| Crystal | System | Functional | Remark | Lattice thermal conductivity at 300 K (1e17 defects/cm³) [W/(m K)] | Lattice thermal conductivity at 300 K (1e18 defects/cm³) [W/(m K)] | Lattice thermal conductivity at 300 K (1e19 defects/cm³) [W/(m K)] | Lattice thermal conductivity at 300 K (1e20 defects/cm³) [W/(m K)] |
|---|---|---|---|---|---|---|---|
| β-carborundum | tungsten substitutional on silicon, q = +2, without phonon-carrier scattering | PBEsol (partly with r2SCAN force constants) + T-matrix and Boltzmann transport | the same calculation in r2SCAN missed its lab check on dopants that give free carriers; the defect's scattering is probably a little low; from a small supercell, whose images affect the defect strongly | 475 | 435 | 323 | 143 |